| compound | space group | system | method | remark | result |
|---|---|---|---|---|---|
| CaGaH5 | P21 | - | DFT-PBEsol | - | lowest optical phonon at the zone centre (negative if imaginary) 26.93 cm⁻¹ |
| Hg4Sn3PbS4 | P3m1 | - | rev-vdW-DF2 | doubtful: the gap is so narrow that the bands may be inverted | hole mass (harmonic mean over directions) 0.564 m_e |
| Si$_{5}$C | P$\bar{6}$m2 | -3% uniaxial strain along [1-100] | MEAM (force field) | without LO-TO splitting | top optical phonon 856 cm-1 |
| ScY$_{4}$N$_{5}$ | I4/m | on the lattice of ScIn4N5 | hybrid DFT (HSE06) | - | lowest optical phonon at the zone centre (negative if imaginary) 163.6 cm⁻¹ |
| B$_{4}$P$_{2}$AsSb | P$\bar{4}$m2 | - | GFN1-xTB (tight binding) | - | theoretical smallest direct gap 1.247 eV |
| AuCuIn$_{2}$O$_{4}$ | P$\bar{6}$m2 | at 4 GPa | DFT (r2SCAN) | - | lowest optical phonon at the zone centre (negative if imaginary) 31.19 cm⁻¹ |
| rhombohedral BiFeO$_{3}$ | R3c | -3% biaxial strain in the (0001) plane | DFT (r2SCAN) | - | lowest optical phonon at the zone centre (negative if imaginary) 91.83 cm⁻¹ |
| Sc$_{3}$GeSe$_{2}$ | Immm | +3% uniaxial strain along [100] | DFT (r2SCAN) | - | lattice constant a 3.993 Å; lattice constant b 5.449 Å; lattice constant c 11.57 Å; density 4.822 g/cm³; mean distance to the nearest neighbour 2.711 Å; shortest distance from Se to its first shell of neighbours 2.728 Å |
| BaAlAuGa$_{2}$ | Imm2 | - | hybrid DFT (HSE06) | - | density of states within about 0.2 eV of the Fermi level 0.345 states/eV per atom |
| TlInCd2F4Cl2 | I4mm | at 1 GPa | DD-r2SCANH | - | theoretical smallest direct gap 4.396 eV |
| Au$_{2}$Se | P$\bar{3}$m1 | - | hybrid DFT (HSE06) | - | theoretical band gap 0.00 eV |
| KLi2Sb | R-3m | - | DFT-PBEsol | - | lowest optical phonon at the zone centre (negative if imaginary) 68.05 cm⁻¹ |